Formula & Space group & Method & Remark & Energy relative to the I41md phase [meV per atom] \\
\hline
HfPtO$_{4}$ (hafnium platinum oxide) & C2/m, No. 12 & RPA@r²SCAN & - & 166.8 \\
TaP (tantalum phosphide) & Fm-3m, No. 225 & TPSS & doubtful: it includes the strain energy of another functional's geometry & 540.9 \\